Simulation summary

DD-PBE0 on HSE06 geometries gives a Si substitutional on Zr next to a Si substitutional on Zr in baddeleyite (ZrO2) (charge -1, spin 1/2, about C1 symmetry, nucleus: O with 4 Zr at 2.14 to 2.29 Å, 3.91 Å from the atom with the most spin) (remark: this charge is never the stable one) a ¹⁷O isotropic hyperfine coupling constant of -2.11 MHz, a ¹⁷O dipolar hyperfine coupling T (A∥ = a_iso + 2T) of -3.73 MHz, a CQ(¹⁷O) of -1.08 MHz and a Voronoi spin population of the atom of 0.042 electrons.
DD-PBE0 on HSE06 geometries gives Pb on Hf's site in monoclinic HfO2 in P21/c (charge +1, spin 1/2, about C1 symmetry, nucleus: O with 3 Hf at 2.04 to 2.16 Å, 2.66 Å from the atom with the most spin) a ¹⁷O isotropic hyperfine coupling constant of -10.6 MHz, a ¹⁷O dipolar hyperfine coupling T (A∥ = a_iso + 2T) of -12.6 MHz and a Voronoi spin population of the atom of 0.074 electrons.
r2SCAN on HSE06 geometries gives a Ti substitutional on Ga in β-Ga2O3 (charge 0, spin 1/2, on the Ga site with 6 O at a mean 2.00 Å, about Cs symmetry, nucleus: O with 3 Ga at 1.86 to 2.05 Å and 1 Ti at 2.14 Å, 2.14 Å from the atom with the most spin, mean of 2 alike) (remark: in a test radical the isotropic part was over 25% off the all-electron value) a ¹⁷O isotropic hyperfine coupling constant of -3.00 MHz and a ¹⁷O dipolar hyperfine coupling T (A∥ = a_iso + 2T) of -0.99 MHz.
DD-PBE0 on HSE06 geometries gives Cr on Ti's site in anatase TiO2 in I41/amd (charge +2, spin 1, about Cs symmetry, nucleus: O with 1 Cr at 2.01 Å and 2 Ti at 2.13 to 2.24 Å, 2.01 Å from the atom with the most spin) (remark: a lower, rearranged state exists; the ground state is unsure) a ¹⁷O isotropic hyperfine coupling constant of -22.4 MHz, a ¹⁷O dipolar hyperfine coupling T (A∥ = a_iso + 2T) of -62.5 MHz, a CQ(¹⁷O) of -12.8 MHz and a Voronoi spin population of the atom of 0.839 electrons.
PBEsol on HSE06 geometries predicts that a Sc substitutional on Al in alpha-Al2O3 in R-3c, #167 (charge -1, spin 1/2, about C1 symmetry, nucleus: O with 3 Al at 1.81 to 1.95 Å and 1 Sc at 2.19 Å, 2.19 Å from the atom with the most spin, the 3rd highest in isotropic coupling's size of 3 such) has a ¹⁷O isotropic hyperfine coupling constant of -20.0 MHz, a ¹⁷O dipolar hyperfine coupling T (A∥ = a_iso + 2T) of -0.91 MHz, a CQ(¹⁷O) of 2.61 MHz and a Voronoi spin population of the atom of 0.014 electrons.
PBEsol on HSE06 geometries predicts that an O vacancy next to an Y substitutional on La in A-La2O3 (charge +1, spin 1/2, on the O site with 6 La at a mean 2.73 Å, about Cs symmetry, nucleus: O with 1 Y at 2.26 Å and 3 La at 2.37 to 2.50 Å, 3.65 Å from the atom with the most spin, mean of 2 alike) has a ¹⁷O isotropic hyperfine coupling constant of -4.84 MHz, a ¹⁷O dipolar hyperfine coupling T (A∥ = a_iso + 2T) of -1.14 MHz, a CQ(¹⁷O) of -0.80 MHz and a Voronoi spin population of the atom of 0.041 electrons.
DD-PBE0 on HSE06 geometries predicts that a N substitutional on O next to a N substitutional on O in ZrHfO4 in Pc, #7 (polar orthorhombic phase, Hf and Zr in alternate (001) planes, charge +1, spin 1/2, on the O site with 1 Hf and 2 Zr at a mean 2.11 Å and the O site with 1 Hf and 2 Zr at a mean 2.11 Å, about C1 symmetry, nucleus: O with 2 Hf at 2.13 to 2.25 Å and 2 Zr at 2.13 to 2.26 Å, 3.13 Å from the atom with the most spin) has a ¹⁷O isotropic hyperfine coupling constant of -4.11 MHz, a ¹⁷O dipolar hyperfine coupling T (A∥ = a_iso + 2T) of -1.65 MHz, a CQ(¹⁷O) of -0.87 MHz and a Voronoi spin population of the atom of 0.007 electrons.
r2SCAN on HSE06 geometries gives Bi on Si's site in α-quartz SiO2 in P3221 (charge 0, spin 1/2, about C1 symmetry, nucleus: O with 1 Si at 1.61 Å and 1 Bi at 2.02 Å, 3.38 Å from the atom with the most spin) (remark: in a test radical the isotropic part was over 25% off the all-electron value) a ¹⁷O isotropic hyperfine coupling constant of -51.8 MHz and a ¹⁷O dipolar hyperfine coupling T (A∥ = a_iso + 2T) of -18.3 MHz.
PBEsol on HSE06 geometries gives Na on Mg's site next to Na on Mg's site in MgO in Fm-3m (charge 0, spin 1, about D2h symmetry, nucleus: O with 6 Mg at 2.11 to 2.20 Å, 2.65 Å from the atom with the most spin, mean of 2 alike) (remark: HSE06, which gave the structure, may spread the hole too far; not a gapped ground state in this method) a ¹⁷O isotropic hyperfine coupling constant of -4.44 MHz, a ¹⁷O dipolar hyperfine coupling T (A∥ = a_iso + 2T) of -10.1 MHz, a CQ(¹⁷O) of -1.94 MHz and a Voronoi spin population of the atom of 0.142 electrons.